Computed values

Calculations on the product complex for the gas-phase ligand-exchange reaction HfI4 + GeH4 → HfHI3 + GeH3I (in the singlet electronic state) with ωB97X-D3(BJ) yield a germanium–iodine distance for the bond that the reaction forms of 2.53 angstrom and a Mayer bond index of the Ge-I bond that the reaction creates of 0.91.